According to ωB97M-V//ωB97X-D3(BJ), gaseous WO(OH)(OtBu) (name: (tert-butoxo)(hydroxo)oxotungsten) (remark: not checked against measurements) has an adiabatic ionization energy (AIE) of 7.37 eV.